Relaxed structures from a DFT study of an O vacancy near the interface of Al2SiO5 on GaN(0001)

They can include metastable forms and reference structures, such as a clean host or a free molecule. Learned potentials proposed many of the starting structures, and made any amorphous part.

A reaction's end (Al30Ga75H6N75O75Si15), relaxed in r2SCAN:
276
Lattice="11.4785 0 0 -0.4415 11.47 0 0.5053 -0.5656 23.5528" pbc="T T T"
N 3.581 0.935 0.033
N 7.237 8.621 0.049
N 0.992 10.146 0.039
N 0.461 1.677 0.064
N 2.691 3.975 0.092
N 8.07 5.564 0.081
N 10.282 7.86 0.066
N 9.378 10.883 0.077
Ga 8.454 0.737 0.496
Ga 5.379 1.503 0.498
Ga 7.563 3.742 0.55
Ga 3.639 7.552 0.529
Ga 4.503 4.528 0.585
Ga 1.418 5.309 0.641
Ga 9.872 6.016 0.614
Ga 6.692 6.838 0.625
Ga 5.845 9.847 0.559
Ga 2.816 10.564 0.589
Ga 2.238 2.202 0.692
Ga 10.677 3.015 0.65
Ga 0.586 8.342 0.658
Ga 8.936 9.092 0.728
Ga -0.334 11.389 0.718
N 8.464 0.688 2.48
N 5.39 1.445 2.48
N 7.59 3.737 2.517
N 3.611 7.562 2.529
N 5.841 9.88 2.528
N 2.285 2.191 2.617
N 10.68 2.979 2.597
N 4.504 4.496 2.554
N 1.421 5.294 2.59
N 9.82 6.038 2.571
N 6.718 6.809 2.581
N 0.557 8.332 2.59
N 8.943 9.1 2.643
N 2.751 10.617 2.554
N -0.353 11.378 2.635
Ga 6.708 0.186 3.169
Ga 3.638 0.923 3.197
Ga 8.901 2.465 3.179
Ga 5.825 3.226 3.167
Ga 2.745 3.995 3.199
Ga 11.135 4.765 3.219
Ga 8.04 5.521 3.18
Ga 4.939 6.286 3.167
Ga 1.88 7.061 3.233
Ga 10.269 7.812 3.232
Ga 7.149 8.591 3.204
Ga 4.073 9.338 3.174
Ga 0.996 10.114 3.235
Ga 9.343 10.899 3.226
Ga 0.52 1.699 3.252
N 6.711 0.171 5.133
N 8.912 2.448 5.139
N 5.824 3.216 5.129
N 8.041 5.507 5.137
N 4.937 6.273 5.125
N 4.061 9.338 5.14
N 3.623 0.921 5.158
N 0.527 1.683 5.199
N 2.734 3.977 5.157
N 11.133 4.745 5.166
N 1.859 7.049 5.179
N 10.261 7.813 5.178
N 7.148 8.579 5.157
N 0.975 10.109 5.183
N 9.353 10.883 5.173
Ga 11.562 -0.102 5.832
Ga 8.468 0.675 5.805
Ga 5.384 1.44 5.786
Ga 2.3 2.197 5.812
Ga 10.675 2.963 5.793
Ga 7.588 3.723 5.773
Ga 4.501 4.496 5.776
Ga 1.422 5.257 5.797
Ga 9.805 6.021 5.781
Ga 6.699 6.778 5.757
Ga 3.636 7.549 5.788
Ga 0.548 8.328 5.827
Ga 8.92 9.086 5.786
Ga 5.82 9.854 5.783
Ga 2.743 10.607 5.811
N 5.371 1.434 7.741
N 10.678 2.952 7.747
N 7.587 3.707 7.73
N 4.489 4.486 7.731
N 1.421 5.248 7.745
N 9.812 6.012 7.727
N 6.691 6.755 7.702
N 3.634 7.529 7.731
N 8.928 9.071 7.736
N 5.813 9.843 7.738
N 11.548 -0.118 7.8
N 8.473 0.66 7.763
N 2.287 2.184 7.782
N 0.558 8.333 7.782
N 2.726 10.595 7.773
Ga 8.033 5.506 8.327
Ga 7.151 8.536 8.32
Ga 6.695 0.161 8.368
Ga 3.619 0.899 8.404
Ga 0.506 1.673 8.401
Ga 8.918 2.449 8.386
Ga 5.807 3.225 8.372
Ga 2.74 3.98 8.4
Ga 11.137 4.736 8.362
Ga 4.937 6.255 8.407
Ga 1.881 7.03 8.386
Ga 10.263 7.797 8.363
Ga 4.044 9.298 8.394
Ga 9.332 10.838 8.431
Ga 0.973 10.115 8.471
N 7.147 8.506 10.231
N 6.676 0.168 10.324
N 5.794 3.232 10.321
N 11.152 4.724 10.314
N 8.051 5.507 10.26
N 1.889 7.02 10.318
N 10.296 7.777 10.302
N 4.033 9.264 10.331
N 3.606 0.886 10.37
N 0.48 1.661 10.369
N 8.927 2.454 10.353
N 2.727 3.972 10.373
N 4.931 6.229 10.369
N 9.284 10.82 10.418
N 0.957 10.141 10.494
Ga 5.823 9.799 10.817
Ga 5.358 1.44 10.939
Ga 2.265 2.173 10.9
Ga 7.574 3.752 10.883
Ga 9.812 6.006 10.861
Ga 6.704 6.757 10.927
Ga 0.572 8.285 10.931
Ga 8.418 0.682 10.972
Ga 10.68 2.979 10.984
Ga 1.419 5.271 10.96
Ga 8.877 8.969 10.995
Ga 11.461 -0.096 11.06
Ga 4.484 4.481 11.066
Ga 3.635 7.502 11.109
Ga 2.803 10.558 11.092
H 8.946 8.556 12.464
O 6.006 9.562 12.561
O 7.542 3.754 12.736
O 9.77 5.619 12.706
O 6.813 6.354 12.721
O 0.972 8.128 12.742
O 8.238 1.002 12.849
O 5.381 1.771 12.791
O 2.199 2.05 12.764
O 3.371 10.423 12.84
O 11.033 0.357 12.917
O 11.078 3.135 12.891
O 4.139 4.14 12.941
O 1.179 5.425 12.866
O 3.562 7.067 12.889
Al 0.576 1.753 13.525
Al 7.018 2.196 13.46
Al 11.134 4.809 13.494
Al 8.173 5.357 13.514
Al 3.817 2.203 13.647
Al 2.126 6.672 13.764
Al 9.443 0.147 13.887
Si 6.445 9.862 14.032
O 8.12 10.032 13.993
Si 0.548 8.815 14.149
Si 2.903 10.748 14.334
Al 6.369 6.977 14.359
O 10.485 8.898 14.398
O 1.346 10.193 14.358
Si 4.235 4.751 14.468
O 8.164 6.975 14.624
O 3.453 0.831 14.656
Al 8.851 8.588 14.838
O 8.72 4.42 14.912
O 5.535 5.548 14.893
O 6.047 8.563 14.925
O 5.876 11.086 14.854
O 6.8 2.377 15.115
O 2.934 5.57 15.109
O 1.13 7.548 15.073
O 0.753 1.768 15.205
O 3.943 3.256 15.169
O 11.169 5.258 15.265
O 9.63 0.804 15.438
O 3.553 10.162 15.788
Si 9.744 4.769 16.036
Al 0.075 6.802 16.44
O 8.731 9.236 16.402
Al 5.31 10.722 16.479
Al 1.078 0.865 16.576
H 6.073 0.814 16.747
Si 6.523 2.349 16.665
O 0.814 10.626 16.819
Al 3.394 2.668 16.856
O 10.109 3.394 16.876
Al 9.479 1.449 16.983
O 1.757 3.606 16.994
Al 2.791 5.242 16.973
O 9.702 6.134 16.966
H 5.005 2.188 17.179
O 6.597 3.877 17.232
O 2.711 1.063 17.299
Al 2.718 10.706 17.33
O 1.447 6.286 17.447
O 11.177 8.228 17.377
O 7.826 1.729 17.587
Al 11.7 3.283 17.729
O 3.891 6.755 17.688
O 6.718 6.824 17.738
O 6.592 10.009 17.701
O 3.938 4.121 17.811
Si 8.227 9.681 17.814
O 11.31 1.428 17.877
Si 0.425 9.496 17.942
O 4.296 10.795 18.093
O 9.375 -0.279 18.22
Al 8.436 6.742 18.241
O 2.051 9.148 18.201
Si 5.33 6.96 18.535
Al 2.412 7.429 18.481
Al 5.556 4.132 18.584
O 8.517 8.44 18.821
Al 10.738 0.186 19.247
O 11.314 4.136 19.188
Al 5.493 10.121 19.188
O 11.283 10.271 19.177
O 8.82 5.327 19.29
O 4.994 8.359 19.314
Al 7.539 1.767 19.396
O 9.172 2.569 19.528
O 6.173 2.84 19.643
O 5.392 5.64 19.552
Si 9.76 4.122 19.703
O 7.111 0.079 19.912
O 2.066 6.992 20.064
O 10.677 0.914 20.908
O 5.342 10.08 21.073
O 1.745 -0.35 21.309
O 7.633 1.952 21.348
O 1.406 2.585 21.312
O 10.12 3.85 21.328
O 2.332 4.743 21.311
O 9.387 7.316 21.307
O 8.036 9.876 21.333
O 4.59 2.597 21.423
O 6.361 7.517 21.352
O 0.225 8.67 21.447
O 2.928 9.07 21.355
Al 9.423 2.162 21.53
Si 6.216 2.937 21.516
O 6.679 4.48 21.499
Al 5.671 5.895 21.504
O 0.284 6.042 21.475
Si 2.426 6.372 21.502
O 4.056 6.706 21.503
Al 4.615 8.471 21.498
Si 6.756 10.835 21.467
Al 0.462 4.253 21.588
Al 7.934 8.16 21.703
Al 0.822 1.006 21.762
Al 3.041 3.216 21.8
Si 1.518 9.61 21.815
Si 10.874 7.334 21.861
H 4.037 0.371 22.565
H 8.541 5.011 22.613
H 9.89 10.239 22.611
N 7.178 -0.327 23.251
N 9.459 1.946 23.427
N 6.305 2.702 23.421
N 2.316 6.534 23.373
N 11.694 4.183 23.525
N 5.473 5.728 23.529
N 4.63 8.755 23.483

A reaction's end (Al30Ga75H6N75O75Si15), relaxed in r2SCAN:
276
Lattice="11.4785 0 0 -0.4415 11.47 0 0.5053 -0.5656 23.5528" pbc="T T T"
N 3.566 0.952 0.037
N 0.979 10.162 0.041
N 0.441 1.695 0.078
N 2.672 3.993 0.072
N 8.04 5.581 0.104
N 10.276 7.87 0.074
N 7.223 8.639 0.072
N 9.363 10.894 0.088
Ga 8.435 0.74 0.519
Ga 5.363 1.514 0.51
Ga 3.612 7.569 0.495
Ga 10.655 3.042 0.639
Ga 7.536 3.758 0.564
Ga 4.476 4.546 0.586
Ga 1.394 5.332 0.605
Ga 9.856 6.024 0.605
Ga 6.666 6.857 0.631
Ga 5.821 9.861 0.56
Ga 2.805 10.577 0.582
Ga 2.223 2.224 0.687
Ga 0.584 8.35 0.651
Ga 8.928 9.101 0.736
Ga -0.347 11.402 0.722
N 8.448 0.698 2.497
N 5.376 1.458 2.49
N 7.57 3.749 2.529
N 3.597 7.576 2.516
N 5.824 9.895 2.533
N 2.272 2.207 2.614
N 10.661 2.994 2.591
N 4.486 4.51 2.557
N 1.405 5.306 2.57
N 9.803 6.049 2.569
N 6.698 6.823 2.588
N 0.545 8.345 2.588
N 2.739 10.631 2.553
N -0.366 11.392 2.641
N 8.929 9.112 2.651
Ga 6.691 0.196 3.179
Ga 3.622 0.936 3.196
Ga 0.505 1.717 3.243
Ga 8.886 2.479 3.181
Ga 5.806 3.239 3.173
Ga 2.726 4.011 3.193
Ga 11.123 4.779 3.207
Ga 8.022 5.536 3.179
Ga 4.92 6.303 3.166
Ga 1.869 7.07 3.218
Ga 10.257 7.823 3.227
Ga 7.132 8.605 3.202
Ga 4.058 9.348 3.17
Ga 0.986 10.126 3.23
Ga 9.33 10.91 3.23
N 6.698 0.182 5.145
N 8.899 2.461 5.143
N 5.811 3.226 5.138
N 8.021 5.519 5.14
N 4.926 6.286 5.13
N 4.053 9.348 5.141
N 3.612 0.933 5.16
N 0.517 1.7 5.194
N 2.722 3.988 5.157
N 11.122 4.756 5.157
N 1.85 7.058 5.169
N 10.246 7.824 5.177
N 7.133 8.591 5.158
N 0.968 10.123 5.181
N 9.339 10.895 5.176
Ga 11.55 -0.087 5.818
Ga 8.457 0.689 5.809
Ga 5.372 1.45 5.793
Ga 2.29 2.208 5.811
Ga 10.663 2.976 5.789
Ga 7.574 3.735 5.776
Ga 4.489 4.508 5.775
Ga 1.408 5.269 5.788
Ga 9.79 6.027 5.768
Ga 6.686 6.795 5.764
Ga 3.623 7.561 5.785
Ga 0.538 8.336 5.809
Ga 8.901 9.1 5.782
Ga 5.81 9.863 5.789
Ga 2.738 10.617 5.809
N 10.666 2.963 7.745
N 7.575 3.717 7.738
N 4.484 4.494 7.734
N 1.408 5.259 7.739
N 9.794 6.011 7.711
N 6.682 6.779 7.72
N 3.626 7.541 7.732
N 8.904 9.088 7.734
N 5.811 9.851 7.749
N 11.537 -0.101 7.782
N 8.466 0.674 7.771
N 5.365 1.439 7.754
N 2.285 2.189 7.789
N 0.546 8.34 7.762
N 2.732 10.602 7.777
Ga 8.019 5.517 8.327
Ga 10.24 7.802 8.316
Ga 6.692 0.167 8.377
Ga 3.617 0.904 8.417
Ga 0.496 1.685 8.391
Ga 8.91 2.461 8.393
Ga 5.799 3.23 8.378
Ga 2.73 3.995 8.39
Ga 11.124 4.746 8.356
Ga 4.926 6.265 8.406
Ga 1.87 7.04 8.376
Ga 7.14 8.556 8.357
Ga 4.053 9.303 8.405
Ga 0.963 10.128 8.429
Ga 9.329 10.851 8.425
N 10.26 7.777 10.232
N 6.687 0.169 10.333
N 5.79 3.229 10.334
N 11.134 4.735 10.309
N 8.031 5.519 10.266
N 1.873 7.035 10.314
N 7.14 8.53 10.297
N 3.615 0.883 10.406
N 0.475 1.677 10.357
N 8.919 2.464 10.369
N 2.718 3.994 10.361
N 4.918 6.234 10.37
N 4.062 9.258 10.351
N 0.947 10.156 10.425
N 9.294 10.831 10.418
Ga 9.8 6.025 10.848
Ga 0.524 8.309 10.844
Ga 2.258 2.194 10.875
Ga 7.568 3.766 10.893
Ga 6.685 6.759 10.931
Ga 5.828 9.818 10.894
Ga 11.479 -0.084 11.042
Ga 8.428 0.684 10.979
Ga 5.384 1.438 10.957
Ga 10.678 2.99 10.997
Ga 1.396 5.285 10.957
Ga 8.908 8.975 10.992
Ga 4.474 4.483 11.052
Ga 3.607 7.496 11.116
Ga 2.773 10.528 11.056
H 9.105 8.579 12.464
O 0.626 8.199 12.634
O 2.195 2.13 12.73
O 9.739 5.675 12.692
O 6.772 6.434 12.747
O 6.029 9.873 12.685
O 5.457 1.701 12.843
O 7.526 3.797 12.753
O 3.156 10.086 12.803
O 11.096 0.357 12.914
O 8.283 0.975 12.879
O 11.047 3.138 12.902
O 4.192 4.088 12.922
O 1.152 5.393 12.86
O 3.563 6.988 12.89
Al 0.606 1.785 13.549
Al 7.101 2.218 13.495
Al 11.069 4.823 13.517
Al 8.155 5.41 13.534
Al 3.815 2.075 13.577
Al 2.283 6.36 13.843
Al 9.539 0.154 13.883
O 8.31 9.944 14.013
Si 6.636 9.969 14.119
Si 0.571 8.577 14.154
Si 2.74 10.533 14.277
O 3.29 0.639 14.414
Al 6.287 7.013 14.394
Si 4.346 4.569 14.48
O 1.187 10.02 14.495
O 8.044 6.985 14.691
O 10.637 8.151 14.803
O 8.871 4.502 14.868
O 5.533 5.526 14.91
Al 8.945 8.459 14.941
O 1.444 7.431 14.972
O 6.002 8.665 15.015
O 4.205 3.033 15.097
O 2.942 5.201 15.113
O 0.852 1.797 15.205
O 7.146 2.457 15.166
O 6.24 11.07 15.2
O 11.236 5.296 15.273
O 9.72 0.753 15.442
H 4.716 0.796 15.539
O 3.578 10.027 15.655
H 5.358 0.99 15.878
Si 9.81 4.851 16.079
Al 0.133 6.908 16.295
O 8.834 9.259 16.422
Al 5.418 10.038 16.375
Al 1.468 1.371 16.719
Si 6.804 2.664 16.707
Al 4.412 2.375 16.82
Al 2.571 4.772 16.929
O 10.068 3.555 17.013
O 9.731 6.244 16.962
O 1.04 10.978 16.985
Al 9.509 1.136 17.052
O 3.191 1.161 17.23
O 1.554 3.304 17.239
Al 2.885 10.764 17.227
O 1.505 6.153 17.321
O 11.48 8.345 17.296
O 6.987 4.15 17.355
O 7.862 1.652 17.576
O 4.069 4.004 17.624
O 4.014 6.92 17.649
O 6.764 6.933 17.802
O 6.709 9.804 17.757
Si 8.343 9.589 17.87
Si 0.631 9.655 17.906
O 4.524 10.686 17.866
O 11.226 1.446 17.998
Al 11.486 3.262 17.982
O 2.229 9.207 18.129
O 9.426 -0.344 18.262
Al 8.476 6.731 18.26
Al 2.437 7.39 18.32
Al 5.668 4.208 18.54
Si 5.353 7.029 18.572
O 8.72 8.387 18.862
Al 5.581 10.128 19.182
O 11.369 10.266 19.174
Al 10.805 0.157 19.296
Al 7.5 1.76 19.385
O 8.797 5.385 19.366
O 5.055 8.405 19.431
O 11.266 4.156 19.456
O 5.388 5.663 19.535
O 9.092 2.618 19.611
O 6.162 2.863 19.61
Si 9.651 4.163 19.849
O 7.132 0.058 19.862
O 2.084 6.982 19.936
O 10.649 0.913 20.939
O 5.302 10.165 21.088
O 1.737 -0.325 21.325
O 1.383 2.591 21.3
O 2.311 4.755 21.259
O 2.891 9.054 21.343
O 7.993 9.884 21.331
O 7.552 1.877 21.365
O 4.562 2.586 21.407
Si 2.392 6.397 21.412
O 9.37 7.318 21.351
O 6.361 7.509 21.383
Al 4.603 8.496 21.442
Si 6.177 2.931 21.53
O 9.986 3.878 21.457
Al 0.42 4.271 21.496
O 6.653 4.47 21.493
Al 5.648 5.9 21.509
O 0.308 6.092 21.455
O 4.032 6.719 21.474
O 0.194 8.706 21.456
Si 6.735 10.877 21.481
Al 9.361 2.149 21.561
Al 7.919 8.169 21.733
Al 0.803 1.024 21.784
Al 3.015 3.235 21.778
Si 1.5 9.627 21.816
Si 10.866 7.359 21.871
H 4.03 0.391 22.569
H 8.518 5.019 22.637
H 9.875 10.254 22.622
N 7.166 -0.317 23.272
N 2.301 6.55 23.343
N 9.421 1.947 23.449
N 6.277 2.716 23.429
N 11.674 4.201 23.489
N 5.452 5.739 23.524
N 4.614 8.773 23.463

A reaction's end (Al30Ga75H6N75O75Si15), relaxed in r2SCAN:
276
Lattice="11.4785 0 0 -0.4415 11.47 0 0.5053 -0.5656 23.5528" pbc="T T T"
N 3.572 0.937 0.029
N 7.227 8.624 0.023
N 0.98 10.144 0.048
N 0.451 1.683 0.066
N 2.685 3.976 0.081
N 8.061 5.569 0.078
N 10.276 7.866 0.069
N 9.366 10.889 0.071
Ga 8.442 0.742 0.492
Ga 5.368 1.509 0.493
Ga 7.552 3.749 0.548
Ga 3.623 7.55 0.521
Ga 5.834 9.845 0.544
Ga 4.495 4.53 0.576
Ga 1.412 5.312 0.631
Ga 9.864 6.02 0.608
Ga 6.682 6.847 0.61
Ga 2.807 10.565 0.586
Ga 2.229 2.205 0.686
Ga 10.672 3.022 0.65
Ga 0.579 8.34 0.663
Ga 8.919 9.096 0.713
Ga -0.346 11.395 0.714
N 8.454 0.694 2.475
N 5.38 1.45 2.475
N 7.579 3.743 2.514
N 4.495 4.5 2.548
N 3.602 7.564 2.525
N 5.832 9.885 2.518
N 2.277 2.197 2.612
N 10.672 2.985 2.596
N 1.414 5.297 2.583
N 9.811 6.042 2.566
N 6.707 6.814 2.57
N 0.549 8.335 2.594
N 8.931 9.105 2.631
N 2.743 10.622 2.551
N -0.362 11.384 2.632
Ga 6.698 0.189 3.16
Ga 3.629 0.928 3.189
Ga 0.512 1.705 3.246
Ga 8.893 2.471 3.171
Ga 5.816 3.231 3.16
Ga 2.737 3.999 3.193
Ga 11.129 4.77 3.212
Ga 8.028 5.528 3.171
Ga 4.931 6.291 3.159
Ga 1.873 7.063 3.228
Ga 10.257 7.818 3.222
Ga 7.139 8.596 3.191
Ga 4.066 9.341 3.165
Ga 0.988 10.119 3.228
Ga 9.333 10.903 3.215
N 6.702 0.177 5.126
N 8.906 2.455 5.131
N 5.815 3.221 5.122
N 8.029 5.511 5.129
N 4.929 6.279 5.121
N 7.138 8.584 5.145
N 4.055 9.342 5.133
N 3.614 0.928 5.151
N 0.521 1.691 5.194
N 2.727 3.982 5.154
N 11.128 4.751 5.159
N 1.853 7.054 5.175
N 10.25 7.819 5.17
N 0.968 10.117 5.177
N 9.345 10.889 5.161
Ga 11.553 -0.094 5.82
Ga 8.463 0.682 5.791
Ga 5.374 1.446 5.775
Ga 2.293 2.203 5.809
Ga 10.668 2.97 5.787
Ga 7.579 3.726 5.763
Ga 4.494 4.501 5.768
Ga 1.416 5.263 5.791
Ga 9.796 6.024 5.764
Ga 6.691 6.785 5.75
Ga 3.628 7.556 5.783
Ga 0.538 8.334 5.812
Ga 8.906 9.096 5.771
Ga 5.814 9.858 5.774
Ga 2.738 10.612 5.801
N 8.474 0.669 7.747
N 5.36 1.442 7.729
N 10.673 2.961 7.743
N 7.579 3.706 7.722
N 4.484 4.491 7.725
N 1.417 5.258 7.743
N 9.803 6.01 7.706
N 6.684 6.765 7.7
N 3.626 7.54 7.731
N 8.909 9.085 7.719
N 5.811 9.848 7.731
N 11.541 -0.106 7.787
N 2.282 2.191 7.784
N 0.545 8.343 7.766
N 2.728 10.601 7.765
Ga 6.694 0.174 8.343
Ga 8.026 5.504 8.308
Ga 10.238 7.802 8.321
Ga 7.144 8.544 8.326
Ga 3.615 0.903 8.402
Ga 0.5 1.681 8.396
Ga 8.914 2.451 8.382
Ga 5.8 3.228 8.364
Ga 2.735 3.99 8.396
Ga 11.132 4.745 8.353
Ga 4.928 6.259 8.395
Ga 1.867 7.045 8.376
Ga 4.049 9.309 8.39
Ga 0.969 10.128 8.445
Ga 9.327 10.846 8.421
N 8.043 5.494 10.24
N 10.251 7.78 10.24
N 6.679 0.188 10.28
N 5.787 3.232 10.318
N 11.153 4.738 10.309
N 1.863 7.05 10.318
N 7.139 8.508 10.252
N 4.05 9.274 10.338
N 3.604 0.885 10.377
N 0.477 1.673 10.367
N 8.927 2.45 10.354
N 2.724 3.988 10.375
N 4.918 6.229 10.361
N 9.288 10.827 10.409
N 0.958 10.16 10.454
Ga 9.8 6.018 10.833
Ga 5.832 9.82 10.822
Ga 5.365 1.435 10.927
Ga 2.263 2.184 10.89
Ga 7.571 3.743 10.873
Ga 6.701 6.741 10.896
Ga 0.511 8.316 10.867
Ga 8.411 0.671 10.973
Ga 10.679 2.993 10.982
Ga 1.417 5.294 10.956
Ga 8.881 8.978 10.995
Ga 11.466 -0.089 11.05
Ga 4.484 4.479 11.064
Ga 3.617 7.511 11.076
Ga 2.793 10.551 11.089
H 9.048 8.623 12.479
O 6.252 9.99 12.534
O 7.535 3.726 12.732
O 9.758 5.618 12.674
O 6.832 6.335 12.687
O 0.486 8.236 12.671
O 5.393 1.722 12.794
O 2.206 2.063 12.754
O 3.324 10.288 12.846
O 11.062 0.36 12.927
O 8.271 0.987 12.863
O 11.097 3.168 12.889
O 1.215 5.452 12.874
O 3.549 7.111 12.857
O 4.176 4.114 12.952
Al 0.588 1.781 13.524
Al 7.03 2.164 13.461
Al 11.14 4.859 13.474
Al 8.178 5.318 13.495
Al 3.818 2.123 13.636
Al 2.304 6.498 13.848
Al 9.484 0.162 13.898
Si 6.587 9.896 14.055
O 8.301 9.971 14.111
Si 0.559 8.694 14.172
Al 6.387 6.934 14.318
Si 2.848 10.657 14.331
O 1.273 10.124 14.371
Si 4.346 4.627 14.503
O 3.392 0.748 14.6
O 8.153 6.925 14.634
O 6.031 8.542 14.734
O 8.769 4.394 14.889
O 5.626 5.471 14.876
O 1.417 7.539 14.987
O 10.652 8.34 14.958
Al 8.894 8.477 15.003
O 6.056 11.052 14.995
O 6.819 2.35 15.12
O 3.051 5.459 15.138
O 0.77 1.81 15.206
O 4.007 3.143 15.171
O 11.153 5.389 15.222
O 9.677 0.867 15.428
O 3.561 10.145 15.786
Si 9.752 4.888 16.003
Al 11.516 7.016 16.308
O 8.666 9.132 16.544
Al 5.339 10.715 16.542
Al 1.052 0.887 16.578
Si 6.548 2.328 16.676
H 6.115 0.819 16.831
O 0.79 10.642 16.814
Al 9.534 1.737 16.855
Al 3.415 2.67 16.885
O 10.16 3.516 16.858
O 9.623 6.212 16.946
O 1.78 3.625 17.021
Al 2.785 5.264 16.996
H 5.014 2.181 17.216
O 6.615 3.864 17.218
O 2.696 1.077 17.286
O 1.405 6.329 17.331
Al 2.716 10.727 17.314
O 7.908 1.751 17.566
O 11.232 8.237 17.568
O 3.838 6.766 17.697
O 6.646 6.809 17.726
O 11.246 1.484 17.843
Al 0.246 3.349 17.759
O 3.967 4.142 17.789
O 6.549 9.961 17.775
Si 0.446 9.568 18.011
Si 8.182 9.62 17.959
O 4.282 10.832 18.097
Al 8.366 6.713 18.248
O 2.076 9.207 18.222
O 9.314 -0.418 18.424
Al 2.319 7.449 18.433
Al 5.581 4.141 18.576
Si 5.273 6.963 18.552
O 8.413 8.352 18.954
O 11.317 4.162 19.229
Al 5.434 10.125 19.226
O 11.369 10.422 19.219
Al 10.682 0.228 19.26
O 8.788 5.298 19.273
O 4.942 8.358 19.342
Al 7.569 1.754 19.39
O 9.198 2.568 19.528
O 6.206 2.844 19.624
O 5.365 5.635 19.557
Si 9.751 4.127 19.72
O 7.04 0.103 19.935
O 2.048 6.972 20.019
O 10.674 0.936 20.933
O 5.309 10.076 21.095
O 1.782 -0.337 21.349
O 7.649 1.967 21.345
O 1.408 2.586 21.303
O 10.105 3.87 21.343
O 2.318 4.745 21.301
O 9.383 7.29 21.321
O 6.338 7.51 21.348
O 8.006 9.883 21.328
O 4.595 2.62 21.395
O 0.198 8.694 21.444
O 2.895 9.028 21.362
Si 6.225 2.944 21.5
O 6.679 4.489 21.492
Al 5.648 5.89 21.504
O 0.309 6.065 21.487
Si 2.39 6.38 21.478
O 4.028 6.695 21.497
Al 4.594 8.453 21.491
Si 6.727 10.839 21.473
Al 9.427 2.172 21.553
Al 0.462 4.258 21.578
Al 7.922 8.156 21.655
Al 0.826 1.009 21.762
Al 3.041 3.224 21.788
Si 1.506 9.612 21.827
Si 10.869 7.344 21.867
H 4.022 0.369 22.562
H 8.535 5.017 22.611
H 9.878 10.249 22.605
N 7.164 -0.321 23.251
N 9.45 1.954 23.441
N 6.298 2.705 23.41
N 2.304 6.536 23.372
N 11.687 4.187 23.518
N 5.461 5.728 23.523
N 4.616 8.753 23.48
